| Formula | Functional | Remark | Result |
|---|---|---|---|
| glassy zirconium titanium oxide (Zr0.65Ti0.35O2) | r2SCAN+rVV10 | a learned potential made the glass; this method failed its lab check; its conductivities tend to be low | Allen-Feldman thermal conductivity (100 K) 0.489 W/(m K); Allen-Feldman thermal conductivity (150 K) 0.713 W/(m K); Allen-Feldman thermal conductivity (200 K) 0.875 W/(m K); Allen-Feldman thermal conductivity (250 K) 0.990 W/(m K); Allen-Feldman thermal conductivity (400 K) 1.17 W/(m K); Allen-Feldman thermal conductivity (500 K) 1.23 W/(m K) |
| glassy Se-Ge-Te (30 at.% Ge and 9 at.% Te, balance Se) | r2SCAN+rVV10 | a learned potential made the glass; this method failed its lab check; its conductivities tend to be low | Allen-Feldman thermal conductivity (600 K) 0.145 W/(m K) |
| glassy indium hafnium oxide (Hf/(In+Hf) = 0.3) | r2SCAN+rVV10 | a learned potential made the glass; this method failed its lab check; its conductivities tend to be low | Allen-Feldman thermal conductivity (100 K) 0.435 W/(m K); Allen-Feldman thermal conductivity (150 K) 0.578 W/(m K); Allen-Feldman thermal conductivity (200 K) 0.679 W/(m K); Allen-Feldman thermal conductivity (250 K) 0.750 W/(m K); Allen-Feldman thermal conductivity (400 K) 0.858 W/(m K); Allen-Feldman thermal conductivity (500 K) 0.890 W/(m K) |
| glassy hafnium zirconium tantalum aluminum oxide (Zr/(Hf+Zr+Ta+Al) = 0.24, Ta/(Hf+Zr+Ta+Al) = 0.15, Al/(Hf+Zr+Ta+Al) = 0.09) | r2SCAN+rVV10 | a learned potential made the glass; this method failed its lab check; its conductivities tend to be low | Allen-Feldman thermal conductivity (100 K) 0.411 W/(m K); Allen-Feldman thermal conductivity (150 K) 0.578 W/(m K); Allen-Feldman thermal conductivity (200 K) 0.704 W/(m K); Allen-Feldman thermal conductivity (250 K) 0.796 W/(m K); Allen-Feldman thermal conductivity (400 K) 0.946 W/(m K); Allen-Feldman thermal conductivity (500 K) 0.993 W/(m K) |